BaTiN2 in Cmce / DFT-r2SCAN / energy of formation -1.50 eV per atom
AgBO$_{2}$ in No. 9 / DFT-r2SCAN / electrons' distance to the next band at their edge 2.49 eV / holes' least distance to the next band, among the states near their edge 1.47 eV / hole mass in the lightest direction 0.62 mₑ / hole mass in the heaviest direction 13.78 mₑ / distance from the holes' edge to the other spin's 0.00 eV / holes' distance to the next band at their edge 1.57 eV
HfTa2Co2CuInSn2 in Imm2, (011) surface, no spin / DFT-r2SCAN (remark: may be polar) / surface energy 2.25 J/m²
Ti$_{8}$P$_{9}$ in No. 194 / DFT-r2SCAN / net moment 0.00 μB per atom